Formula  Space group  System  Theory  Result
Hg6TeS3Se2  -  sheet  LDA  hole effective mass mh* harmonically averaged over directions 0.238 m0
InSiTe3  P-31m  -  rev-vdW-DF2  median energy of optical excitations 2.694 eV
HgMg₅Se₄Te₂  P3m1  -  DD-RSH-CAM  calculated lowest direct bandgap 1.733 eV
Ti₈Cr intermetallic  I4/mmm  -  PET-OMat-S (machine-learned potential)  frequency of the lowest Γ-point optical mode (negative values denote imaginary frequencies) -76.01 cm-1
CFN  Imm2  -  B1WC  calculated Eg 7.55 eV
MoAu intermetallic  Pm3̄m  -  LDA  atomic volume 16.0 Å^3/atom
Ti₄Si₃Ge  P2/m  under uniaxial strain of +3% in the [100] direction  r2SCAN  DOS within ~0.2 eV of EF 0.542 states/eV per atom; E(ε) − E(0) 4.726 meV per atom; stress along the uniaxial loading direction (positive for tension) 3.068 GPa
BaSr₂Hg₄ intermetallic  Immm  -  PET-OMat-S (machine-learned potential)  atomic volume 34.6 Å^3/atom